DFT results

Within SevenNet-0 (machine-learned potential), MoTi₂Mg (P4/mmm) (remark: doubtful: it relaxed to a cell whose proportions differ from the given one's by over 8%) is found to have a single-crystal elastic constant C44 of 24.83 GPa, a Poisson's ratio from the Hill-averaged bulk and shear moduli of 0.382, a polycrystalline longitudinal elastic wave velocity v_l of 4.963 km/s, an aggregate shear-wave velocity V_S of 2.171 km/s and a Debye characteristic temperature from elastic data of 278.0 K.
MnY₂Mg₃ (P4/mmm) was studied in MACE-MPA-0 (machine-learned potential), where its single-crystal elastic constant C44 equals 37.68 GPa, its Poisson's ratio from the Hill-averaged bulk and shear moduli equals 0.276, its polycrystalline longitudinal elastic wave velocity v_l equals 4.357 km/s, its aggregate shear-wave velocity V_S equals 2.424 km/s and its Debye characteristic temperature from elastic data equals 278.9 K.